DFT results

formula  space group  system  experiment  functional  remark  result
KNb3O8  Cmmm  -  KNb3O8 (Cmcm): optical gap = 3.06 eV (solid-state synthesis, photocatalyst powder)  HSE06 hybrid DFT  -  calculated energy gap 2.89 eV
Sc3Hf11C13  R-3m, no. 166  -  -  r2SCAN meta-GGA  the magnetic order is undecided  magnetic moment per atom 0.03 μB per atom
Fe3Co4Al  R-3m, no. 166  -  -  r2SCAN meta-GGA  -  calculated density 7.81 g/cm³; energy above the convex hull of competing phases -5 meV atom⁻¹; E_coh 4.87 eV per atom; density of states at the Fermi level 0.15 per eV per atom
SrZnGaO  P4/nmm, no. 129  -  -  r2SCAN meta-GGA  -  volume 17.8 Å³ per atom
VP2O7  C2/c  (20-1) surface  -  r2SCAN meta-GGA  -  surface energy σ 0.79 J m⁻²
BiScSnO6  P321, no. 150  -  -  r2SCAN+rVV10  -  volume 12.3 Å³ per atom
B2 CoGa  Pm-3m  (110) surface, slab: large  -  r2SCAN meta-GGA  -  E_ads of COOH (r2SCAN) -1.03 eV; E_ads of HCOO (r2SCAN) -1.51 eV; COOH adsorption energy minus HCOO adsorption energy with the r2SCAN meta-GGA functional 0.47 eV
Mg3Co2Ge  Fd-3m, no. 227  -  -  r2SCAN meta-GGA  -  largest site-resolved magnetic moment 1.32 μ_B; μ_0M_s 0.00 T; Fermi-level spin polarization magnitude 0.00 %; FM stabilisation energy against the most favourable competing order -51 meV per magnetic atom
WRh  Pmma  (001) surface  -  r2SCAN meta-GGA  -  adsorption energy of intact H2O (r²SCAN) -0.44 eV
SnV2I6(0001) surface  P-31m, no. 162  -  -  r2SCAN+rVV10  may be polar  surface energy σ 0.35 J m⁻²
Y2Cu2O2(OH)SeS  R-3m  -  -  r2SCAN+D4  -  volume 14.7 Å³ per atom
Sc6Hf2N7  P-3m1, no. 164  -  -  DFT (PBEsol)  -  modulus of rigidity 145 GPa; Young's modulus of elasticity 351 GPa